TiGe3O8 (space group P-4m2, tetragonal) | r²SCAN (remark: doubtful: the cell and its end members may not have kept one structure) | energy of mixing from TiO2 and GeO2 in the Fd-3m structure -22.49 meV/atom
TiGeO4 (space group F-43m, cubic) | LDA (remark: doubtful: the cell and its end members may not have kept one structure) | energy of mixing from TiO2 and GeO2 in the Fd-3m structure -52.72 meV/atom